Computed values

Calculations on gaseous SnF2(OH)2 (name: difluorodihydroxotin) with ωB97M-V without VV10//ωB97X-D3(BJ) yield a μ of 0.51 D.
Calculations on anatase TiO2 with 1 La for Ti and 1 interstitial H in 16 formula units (lowest arrangement found, stress-free, space group Pm) with PBEsol (remark: not checked against measurements) yield a lowest Γ-point optical phonon frequency (49-atom cell, no LO-TO splitting) of 54 cm⁻¹ and a Gamma-point frequency of the top optical branch (49-atom cell, nonanalytic term omitted) of 3443 cm⁻¹.
Calculations on H interstitial in low-density amorphous InGaZnO₄ (4.75 g/cm³) (q = -1, H–Ga = 1.56 Å, nearest O at 2.71 Å from H) with r2SCAN (remark: a learned potential made the glass; this method's wavenumbers just missed their lab check) yield a largest harmonic wavenumber of the hydrogen vibrations of 1919 cm⁻¹ and a Q_B(H) of -0.40 e.
Calculations on the reaction MgI(OH)(g) + e⁻ → Mg(OH)⁺(g) + I⁻(g) + e⁻ with r2SCAN-D4//ωB97X-D3(BJ) (remark: not checked against measurements) yield a thermochemical threshold at 0 K of 7.88 eV.